Simulation summary

crystal; symmetry; case; functional; result
Sr2H4SeS3; Cm, monoclinic; under uniaxial strain of -1% in the [001] direction; evGW0@PBEsol; calculated smallest direct gap 5.479 eV
MgPdAu6; I4/mmm, tetragonal; -; TM; volume 17 Å³/atom
Ta4BN; I-4m2, tetragonal; -; r2SCAN; "density of states within about 0.2 eV of the Fermi level 0.626 states/eV per atom; Drude plasma energy (mean over directions) 3.361 eV; Drude plasma energy (in the basal plane) 3.714 eV; Drude plasma energy (along c) 2.511 eV; resistivity times mean free path, ρλ (mean over directions) 14.58 10⁻¹⁶ Ω m²; resistivity times mean free path, ρλ (in the basal plane) 11.61 10⁻¹⁶ Ω m²"
LiYS2; I41/amd, tetragonal; (001) plane strained biaxially by +1.6%; r2SCAN; static permittivity 23